DFT results

Crystal, Symmetry, Case, Method, Remark, Result
cubic Rh2NiGe(110), Fm-3m, 6.2 Å film, HISS, "doubtful: the cells may be in different spin or electronic states, so their differences needn't come from the stated change", net magnetic moment 0.50 μB/atom
tetragonal Fe2CoPd3(101), P4/mmm, 10.3 Å film, DFT-r2SCAN, -, net magnetic moment 1.59 μB/atom
2H delafossite silver aluminum oxide, -, "lead atom occupying a silver lattice site (Pb_Ag), 1 in 8", DFT-HSE06, doubtful: it includes the strain energy of another functional's geometry, substitution energy 0.75 eV
Ba2InO3Cl, P4/nmm, "(100) surface, 4.2 Å film", HISS, -, calculated band gap 3.84 eV